First-principles data

orthorhombic LaZn$_{3}$P$_{3}$ in Pnma, #62
functional: r2SCAN
volume: 19.5 Å³/atom